Computed values

## gas-phase dissociative ionization e⁻ + Se(OH)(OiPr) → Se(OiPr) + OH⁺ + 2 e⁻
r2SCAN-D4//ωB97X-D3(BJ) results
remark: not checked against measurements
thermochemical threshold energy at 0 K: 15.75 eV

## substitutional Sn at the Ta site 3.3 Å below the Si-terminated TaSi2(10-12) surface
r2SCAN+rVV10 on rescaled rev-vdW-DF2 geometries results
remark: the same calculation in rev-vdW-DF2 missed its lab check on pure metals; metastable, as a structure with a displaced host atom lies lower; reference state: metastable, as a structure with a displaced host atom lies lower
segregation energy (from the like site 4.2 Å deep, negative if this site is favored): -0.58 eV